Compound	Method	Result
−0.7%-strained cubic SiC(111) with its carbon face terminated by equal fractions of CN, fluorine and phosphorus	DFT-PBEsol	grafting energy 0.582 eV per site
⅓ Br + ⅓ Cl + ⅓ NC on Si(111)	DFT-PBEsol	grafting energy -0.530 eV per site
Si(111) terminated with 2/3 H and 1/3 Cl under −3% strain	DFT-PBEsol	grafting energy -0.236 eV per site
⅔ F + ⅓ H on diamond (111) at −1% strain	LDA	grafting energy 0.631 eV per site; surface ionization potential 6.68 eV; electron affinity (E_vac − EC) 2.54 eV
H on Ge(111) at +2.5% strain	DFT-PBEsol	grafting energy 0.000 eV per site
(2/3 CN + 1/3 Sb)/3C-SiC(111) (Si face)	DFT-PBEsol	grafting energy 0.415 eV per site
CH₃/Br-functionalized Si(111) (CH₃:Br = 2:1, ε = −2%)	LDA	grafting energy -0.146 eV per site
−0.5% strained diamond (111) with a mixed 2:1 H/OH termination	DFT-PBEsol	grafting energy 0.307 eV per site